Simulation summary

hybrid DFT (HSE06) predicts that a (112̄0) slab of gold copper gallium oxide AuCuGa₂O₄ (P6̄m2, #187) (4.5 Å thick film) has a computed minimum direct band gap of 1.568 eV.
DFT (r2SCAN) gives the yttrium silver selenide YAgSe₂ (P2₁2₁2₁, #19) a computed minimum direct band gap of 1.576 eV.
DFT (r2SCAN) predicts that the (100) surface of KCaClBr2 (Cmcm) (8.4 Å film) has a computed minimum direct band gap of 4.310 eV.
hybrid DFT (HSE06) predicts that a (112̄0) slab of ordered Hg₀.₄Zn₀.₆Se₀.₂Te₀.₈ (R3m, #160) (6.5 Å thick film) has a computed minimum direct band gap of 1.905 eV.
HSE03 gives a (0 1 0) slab of gold aluminum sulfide AuAlS₂ (P2/c, #13) (7.1 Å thick film) a computed minimum direct band gap of 2.362 eV.
DFT (r2SCAN) gives a (112̄0) slab of KInSbH (R3m, #160) (6.8 Å thick film) a computed minimum direct band gap of 0.862 eV.
r²SCAN+D3(BJ) gives an atomically thin sheet of At₂Br (C2, #5) (1 monolayer) a computed minimum direct band gap of 1.291 eV.
HSEsol gives a (1 0 0) slab of beryllium cadmium telluride BeCd₃Te₄ (I4̄2m, #121) (9.4 Å thick film) a computed minimum direct band gap of 1.367 eV.
mBEEF gives a (0 1 0) slab of AcCN₂F (P2₁/m, #11) (10.3 Å thick film) a computed minimum direct band gap of 3.958 eV.
r²SCAN+D4 gives a (0 1 0) slab of indium aluminum phosphide InAl₂P₃ (Cc, #9) (11.9 Å thick film) a computed minimum direct band gap of 2.018 eV.
DFT (r2SCAN) gives a (0 0 1) slab of Y₂GeAs (Cmcm, #63) (4.0 Å thick film) a computed minimum direct band gap of 0.367 eV.
DFT (PBEsol) predicts that the (11-20) surface of CaAl2Si2-type BaMg2As2 (P-3m1) (6.7 Å film) has a computed minimum direct band gap of 0.906 eV.
HSEsol gives the sodium calcium cobalt hydride NaCaCoH₆ (F4̄3m, #216) a computed minimum direct band gap of 4.322 eV.
HISS gives ordered Sn₀.₈Ge₀.₂S₀.₈Se₁.₂ (Cm, #8) a computed minimum direct band gap of 1.310 eV and a hole conductivity effective mass (directional harmonic mean) of 0.463 m0.
hybrid DFT (HSE06) gives a (0 0 1) slab of strontium yttrium fluoride SrY₂F₈ (C2, #5) (15.4 Å thick film) a computed minimum direct band gap of 8.394 eV.
GW (G0W0@r²SCAN) gives a (1 0 0) slab of ordered SrSe₀.₈Te₀.₂ (I4/m, #87) (5.0 Å thick film) a computed minimum direct band gap of 4.579 eV.